body-centered cubic Pb by r2SCAN → reflectance at 450 nm 71 %, reflectance at 550 nm 65 %, reflectance at 633 nm 74 %, reflectance at 650 nm 76 %
Cs4UBr7 (space group C2/m) by r²SCAN+U → mean energy of the filled bromine 4p states measured from the valence band edge -2.84 eV
BaEuSiS₄ (space group P2₁/m) by r²SCAN+rVV10 → hole mass along the b-axis 28 m_e
La₂Ru₁₂Si₇ (space group P6̄) by r2SCAN → average interband contribution to Im(ε) in the 800–2500 nm range 46